compound & symmetry & system & theory & electronic density of states near the Fermi level (within about 0.2 eV) [states/eV per atom] \\
\hline
rhombohedral Al₄NiYGe₂(112̄0) slab & #166 & 10.2 Å thick layer & HSE06 & 0.186 \\